β-magnesium silicide, chlorine on the silicon site (Cl(Si)), 1 out of 16 by r2SCAN meta-GGA (remark: doubtful) -> substitution energy 0.11 eV
anti-bixbyite magnesium nitride, selenium on the nitrogen site (Se(N)) (site 1 of 2), 1 out of 16 by rev-vdW-DF2 (remark: doubtful: it includes the strain energy of another functional's geometry) -> substitution energy 1.68 eV
Ta5Si3 (Fmmm), Au substituting for Ta (site 1 of 3), 1 in 20 by DFT-LDA (remark: doubtful: it includes the strain energy of another functional's geometry) -> substitution energy 2.15 eV
monoclinic Ca2AuGe2 (#12), titanium on the calcium site (Ti(Ca)) (11-fold site), 1 out of 12 by r2SCAN+SOC (remark: doubtful: it includes the strain energy of another functional's geometry) -> substitution energy 1.79 eV
WZn6 (Fm-3m), Mo substituting for W, 1 in 4 by DFT-LDA (remark: doubtful: it includes the strain energy of another functional's geometry) -> substitution energy -0.42 eV
monoclinic CaBiS2Cl (#12), germanium on the bismuth site (Ge(Bi)), 1 out of 6 by WC (remark: doubtful: it includes the strain energy of another functional's geometry) -> substitution energy 1.11 eV
triclinic ordered Si0.5Ge0.1875Sn0.3125 (#1), carbon on the tin site (C(Sn)) (next to 1 Ge and 3 Si), 1 out of 10 by DFT (PBEsol) (remark: doubtful: it includes the strain energy of another functional's geometry) -> substitution energy 2.13 eV
YTiNO2 (I212121), C substituting for N, 1 in 8 by r2SCAN+D3(BJ)-ATM -> substitution energy 4.39 eV
monoclinic La4SbP2Se (#10), carbon on the phosphorus site (C(P)) (site 1 of 2), 1 out of 8 by HSE06 hybrid DFT -> substitution energy 4.18 eV
trigonal Pt2Si (diplatinum silicide) (#157), tantalum on the platinum site (Ta(Pt)) (11-fold site), 1 out of 18 by DFT (PBEsol) -> substitution energy 0.42 eV
monoclinic Sr3CuPtO6 (#15), chromium on the platinum site (Cr(Pt)), 1 out of 4 by r2SCAN meta-GGA (remark: not the ground state) -> substitution energy -4.02 eV
W4MoS10 (R3m), As substituting for S (site 5 of 10), 1 in 30 by rVV10 -> substitution energy 1.96 eV
cubic Ni2GeO4 (nickel germanate) (#227), tantalum on the germanium site (Ta(Ge)), 1 out of 4 by HSE06 hybrid DFT (remark: doubtful: it includes the strain energy of another functional's geometry) -> substitution energy -1.31 eV
tetragonal ZrAuAl2 (#123), mercury on the aluminum site (Hg(Al)), 1 out of 16 by vdW-DF2 (remark: doubtful) -> substitution energy 1.47 eV
tetragonal TiPd2Sb (#123), germanium on the antimony site (Ge(Sb)), 1 out of 8 by HSE06 hybrid DFT -> substitution energy 0.26 eV
chromium gallium carbide MAX phase (#194), sodium on the chromium site (Na(Cr)), 1 out of 16 by TM (remark: doubtful: it includes the strain energy of another functional's geometry) -> substitution energy 3.06 eV